Computed values

Task: estimate the r²SCAN result for PaNiKS3 (Cmcm, #63).
Answer: mean Bader basin volume V_Bader of K 20.8 Å³, mean Bader basin volume V_Bader of Ni 13.2 Å³, mean Bader basin volume V_Bader of Pa 18.7 Å³ and mean Bader basin volume V_Bader of S 28.2 Å³

Q: What does r²SCAN give for BaSr(CN2)Br2 (Cm)?
A: The mean Bader basin volume V_Bader of Ba is 26.6 Å³, the mean Bader basin volume V_Bader of Sr is 19.4 Å³, the mean Bader basin volume V_Bader of C is 7.1 Å³, the mean Bader basin volume V_Bader of N is 19.5 Å³ and the mean Bader basin volume V_Bader of Br is 39.8 Å³.

Q: What does r²SCAN give for In4Sc3Y (Pmma, #51)?
A: The mean Bader basin volume V_Bader of Y is 17.9 Å³, the mean Bader basin volume V_Bader of Sc is 14.1 Å³ and the mean Bader basin volume V_Bader of In is 31.6 Å³.

Task: estimate the r²SCAN result for AlGa6In (P4/mmm, #123).
Answer: mean Bader basin volume V_Bader of In 21.3 Å³, mean Bader basin volume V_Bader of Ga 19.0 Å³ and mean Bader basin volume V_Bader of Al 14.4 Å³

Task: estimate the r²SCAN+rVV10 result for ScMnKTe3 (Cmcm, #63).
Answer: mean Bader basin volume V_Bader of K 22.1 Å³, mean Bader basin volume V_Bader of Mn 15.3 Å³, mean Bader basin volume V_Bader of Sc 12.0 Å³ and mean Bader basin volume V_Bader of Te 45.0 Å³

Q: What does r²SCAN+U give for FeKAs2O7 (P-1, #2)?
A: The mean Bader basin volume V_Bader of K is 20.1 Å³, the mean Bader basin volume V_Bader of Fe is 7.6 Å³, the mean Bader basin volume V_Bader of As is 7.9 Å³ and the mean Bader basin volume V_Bader of O is 15.8 Å³.

Task: estimate the r²SCAN result for CuSrBaGe3 (Fmmm, #69).
Answer: mean Bader basin volume V_Bader of Ba 27.2 Å³, mean Bader basin volume V_Bader of Sr 20.8 Å³, mean Bader basin volume V_Bader of Cu 20.2 Å³ and mean Bader basin volume V_Bader of Ge 27.9 Å³

Task: estimate the r²SCAN result for VTi4H10 (I4/m, #87).
Answer: mean Bader basin volume V_Bader of Ti 9.6 Å³, mean Bader basin volume V_Bader of V 9.9 Å³ and mean Bader basin volume V_Bader of H 5.7 Å³

Task: estimate the r²SCAN+rVV10 result for Sn2Al2Se5 (C2/m, #12).
Answer: mean Bader basin volume V_Bader of Al 6.8 Å³, mean Bader basin volume V_Bader of Sn 26.1 Å³ and mean Bader basin volume V_Bader of Se 38.5 Å³

Q: What does r²SCAN+rVV10 give for Al2Eu3As4 (C2/c, #15)?
A: The mean Bader basin volume V_Bader of Eu is 21.5 Å³, the mean Bader basin volume V_Bader of Al is 7.6 Å³ and the mean Bader basin volume V_Bader of As is 37.0 Å³.

Q: What does r²SCAN give for Zr8CO3 (C2/m, #12)?
A: The mean Bader basin volume V_Bader of Zr is 18.4 Å³, the mean Bader basin volume V_Bader of C is 14.3 Å³ and the mean Bader basin volume V_Bader of O is 11.2 Å³.

Task: estimate the r²SCAN result for Ga4Pt4Sr3 (I-43m, #217).
Answer: mean Bader basin volume V_Bader of Sr 19.6 Å³, mean Bader basin volume V_Bader of Pt 27.1 Å³ and mean Bader basin volume V_Bader of Ga 18.4 Å³

Task: estimate the r²SCAN result for GaIn7Mg4 (P-1, #2).
Answer: mean Bader basin volume V_Bader of Mg 8.5 Å³, mean Bader basin volume V_Bader of In 31.2 Å³ and mean Bader basin volume V_Bader of Ga 25.7 Å³

Q: What does r²SCAN give for YAgS2O8 (P21/m, #11)?
A: The mean Bader basin volume V_Bader of Ag is 20.3 Å³, the mean Bader basin volume V_Bader of Y is 12.3 Å³, the mean Bader basin volume V_Bader of S is 3.4 Å³ and the mean Bader basin volume V_Bader of O is 15.0 Å³.

Q: What does r²SCAN give for ZrLiSbS4 (Imma, #74)?
A: The mean Bader basin volume V_Bader of Li is 4.0 Å³, the mean Bader basin volume V_Bader of Zr is 12.7 Å³, the mean Bader basin volume V_Bader of Sb is 19.2 Å³ and the mean Bader basin volume V_Bader of S is 31.3 Å³.

Task: estimate the r²SCAN result for Zn3Cu2Mg (Cmcm, #63).
Answer: mean Bader basin volume V_Bader of Mg 7.0 Å³, mean Bader basin volume V_Bader of Cu 16.5 Å³ and mean Bader basin volume V_Bader of Zn 16.7 Å³

Task: estimate the r²SCAN result for RuYH5 (Immm, #71).
Answer: mean Bader basin volume V_Bader of Y 13.9 Å³, mean Bader basin volume V_Bader of Ru 16.6 Å³ and mean Bader basin volume V_Bader of H 6.0 Å³

Q: What does r²SCAN give for AuPd3Ca6 (P21/m, #11)?
A: The mean Bader basin volume V_Bader of Ca is 17.2 Å³, the mean Bader basin volume V_Bader of Pd is 43.6 Å³ and the mean Bader basin volume V_Bader of Au is 41.4 Å³.

Q: What does r²SCAN give for MgCo3Al2 (P4/mmm)?
A: The mean Bader basin volume V_Bader of Mg is 5.1 Å³, the mean Bader basin volume V_Bader of Co is 18.8 Å³ and the mean Bader basin volume V_Bader of Al is 5.3 Å³.

Task: estimate the r²SCAN result for CoLi3H6 (C2/m, #12).
Answer: mean Bader basin volume V_Bader of Li 3.4 Å³, mean Bader basin volume V_Bader of Co 11.7 Å³ and mean Bader basin volume V_Bader of H 8.1 Å³

Task: estimate the r²SCAN result for Ni2PdZn4 (I4/mmm).
Answer: mean Bader basin volume V_Bader of Ni 13.3 Å³, mean Bader basin volume V_Bader of Pd 17.2 Å³ and mean Bader basin volume V_Bader of Zn 13.1 Å³

Q: What does r²SCAN give for CuPt2Ba2 (Immm, #71)?
A: The mean Bader basin volume V_Bader of Ba is 26.1 Å³, the mean Bader basin volume V_Bader of Pt is 27.1 Å³ and the mean Bader basin volume V_Bader of Cu is 19.2 Å³.

Q: What does r²SCAN give for Pt3Mn (I4/mmm, #139)?
A: The mean Bader basin volume V_Bader of Mn is 9.6 Å³ and the mean Bader basin volume V_Bader of Pt is 16.8 Å³.

Task: estimate the r²SCAN result for SnCu (Cmcm, #63).
Answer: mean Bader basin volume V_Bader of Cu 14.5 Å³ and mean Bader basin volume V_Bader of Sn 21.9 Å³